Calculated properties

Task: estimate the MS-PBEl result for Ga3AlP2Sb2 (space group P3m1).
Answer: volume 25.1 Å³ per atom

Task: estimate the r2SCAN+D3(BJ) result for PdGeS4 (space group C2/m).
Answer: volume 19.0 Å³ per atom

Q: What does rVV10 give for PdNb₂Te₆ (space group C2/m)?
A: The density of states within about 0.2 eV of the Fermi level is 0.306 states/eV per atom, the shear modulus (Hill average) is 14.98 GPa, the Young's modulus (Hill average) is 39.17 GPa and the Poisson's ratio (Hill average) is 0.307.

Q: What does r2SCAN give for VNbWC₃ (space group I4mm)?
A: The density is 9.774 g/cm³, the mean distance to the nearest neighbour is 2.101 Å and the mean distance from V to its 6 nearest neighbours is 2.166 Å.